First-principles data

α-PbO2-type germania, (021) surface plane, terminated by O over O and Ge, from the bulk band edges | r2SCAN meta-GGA | ionization energy: 8.76 eV
CoNb₂(P₂O₇)₃ in No. 14, (010) surface plane, terminated by O over O, a half-occupied layer of O and O, from the bulk band edges | HSE06 hybrid DFT | ionization energy: 8.98 eV